Simulation summary

## monoclinic iron(III) metaphosphate (FeP3O9) [No. 9]
r2SCAN+U results
remark: without LO-TO splitting
maximum zone-center phonon frequency (no LO-TO splitting): 1328 1/cm

## cubic Ca6Sn2NF [No. 225]
strained cells' levels (r2SCAN, without spin-orbit coupling) results
deformation potential constant for holes: 3.9 eV

## monoclinic Sc7Ga2Te2 [No. 12]
r2SCAN+rVV10 results
shear modulus μ: 41 GPa
Young's modulus of elasticity: 103 GPa

## hexagonal Ga4Se3S [No. 186]
DD-r2SCANH with spin-orbit coupling results
calculated band gap: 2.34 eV